Computed values

WSe3 [P4/nmm, no. 129]; PBE (remark: doubtful: it includes the strain energy of another functional's geometry); energy relative to the P4/ncc phase 237.6 meV/atom